First-principles data

HSEsol run on SrMg2Zn2(100) surface [No. 139], film thickness 11.0 Å (remark: doubtful: it includes the strain energy of another functional's geometry) finished: specific surface energy = 0.80 J m⁻²
PET-OMat-S (machine-learned potential) run on PdAgZnIn(110) surface [No. 216], film thickness 9.0 Å finished: specific surface energy = 0.66 J m⁻²
PET-OMat-S (machine-learned potential) run on Mg4LaIr2(100) surface [No. 136], film thickness 8.4 Å finished: specific surface energy = 1.18 J m⁻²
GAM run on CsKO [C2/m], (001) surface, 6.8 Å film (remark: doubtful: it includes the strain energy of another functional's geometry) finished: specific surface energy = 0.12 J m⁻²
MS-B86bl run on ZrTiAs2(11-20) surface [No. 160], film thickness 3.7 Å (remark: doubtful: it includes the strain energy of another functional's geometry) finished: specific surface energy = 1.16 J m⁻²
DFT-LDA run on Ba2IrNiZn6(11-20) surface [No. 166], film thickness 13.2 Å (remark: doubtful: it includes the strain energy of another functional's geometry) finished: specific surface energy = 1.40 J m⁻²
r2SCAN+D3(BJ)-ATM run on Mg3YZn3(0001) surface [No. 176], film thickness 11.4 Å finished: specific surface energy = 1.20 J m⁻²
SCAN run on LiMgInO3(010) surface [No. 44], film thickness 4.3 Å (remark: doubtful: it includes the strain energy of another functional's geometry) finished: specific surface energy = 1.05 J m⁻²